Calculated properties

W(cyclo[CCHCHCHCHCH]) adsorbed on Si-terminated tetragonal WSi2(112) by rev-vdW-DF2 -> shortest bond from adsorbate W to surface Si 2.55 Å, shortest bond from adsorbate W to surface W 3.21 Å, shortest bond from adsorbate C to surface Si 1.91 Å, longest W-C bond length within the adsorbate 2.36 Å, longest C-C bond length within the adsorbate 1.45 Å